Simulation summary

When stannite Ag2CoS4Sn (+0.8% biaxial strain in the (100) plane) is calculated with SevenNet-l3i5 (machine-learned potential), the volume is 23 Å³/atom. When Hg4Zn3Se2Te5 (space group R3m) (+1.6% biaxial strain in the (11-20) plane) is calculated with Stillinger-Weber (force field) (remark: without LO-TO splitting), the highest zone-center phonon is 290 cm-1. When hexagonal magnesium boronitride (Mg3BN3) (space group P6_3/m) is calculated with GGA-PBEsol (remark: without LO-TO splitting), the highest zone-center phonon is 1010 cm-1. We ran SCAN on NaAlSnPbO6 (space group R3) (remark: doubtful) and found that its hole mass (harmonic mean over directions) is 3.113 m_e. We ran revTPSS on tetragonal scandium indium bismuth oxide ScInBiO2 (space group I4mm) (+2.4% biaxial strain in the (001) plane) and found that its density of states within about 0.2 eV of the Fermi level is 0.223 states/eV per atom. We ran DFT-LDA on Os2O5 (space group C2/m) (remark: doubtful: it includes the strain energy of another functional's geometry) and found that its formation energy is -1.2 eV/atom. When monoclinic strontium gold bismuth oxide Sr2AuBiO6 (space group C2/m) (+0.8% biaxial strain in the (010) plane) is calculated with r²SCAN+D3(BJ)-ATM, the calculated band gap is 1.9 eV. When trigonal PbSiTe3 (space group P-31m) is calculated with r²SCAN+rVV10+SOC, the calculated band gap is 0.0 eV. We ran HSE06 hybrid DFT on B2 RuSc (space group Pm-3m) and found that its calculated band gap is 0.0 eV. We ran PET-OMat-S (machine-learned potential) on orthorhombic CHf2N2Ta2 (space group Imm2) and found that its lowest optical phonon at the zone centre (negative if imaginary) is 116.9 cm⁻¹. When PdPtIn2 (space group Fm-3m) (on the lattice of PdNiIn2) is calculated with GGA-PBEsol, the density of states within about 0.2 eV of the Fermi level is 0.312 states/eV per atom and the mean Fermi velocity is 10.99 10⁵ m/s. When rhombohedral STe4Zn5 (space group R3m) (+3.38% shear strain between [11-20] and [0001]) is calculated with PET-MAD-S 1.6 (machine-learned potential) (remark: without LO-TO splitting), the highest zone-center phonon is 304 cm-1. When tetragonal strontium ruthenium iridium arsenide SrRuIrAs2 (space group I-4m2) (on the lattice of BaRuIrAs2) is calculated with r2SCAN meta-GGA, the resistivity times mean free path, ρλ (along c) is 34.92 10⁻¹⁶ Ω m². We ran PET-MAD-S 1.6 (machine-learned potential) on cubic SrCaCd2 intermetallic (space group Fm-3m) (remark: without LO-TO splitting) and found that its highest zone-center phonon is 148 cm-1. We ran r2SCAN meta-GGA on Na2LiInBr2Cl4 (space group P1) (-1.6% uniaxial strain along [100]) (remark: without LO-TO splitting) and found that its highest zone-center phonon is 274 cm-1. When NbIrCo2 (space group P4/mmm) (-1.6% biaxial strain in the (110) plane) is calculated with r²SCAN+rVV10, the volume is 13 Å³/atom.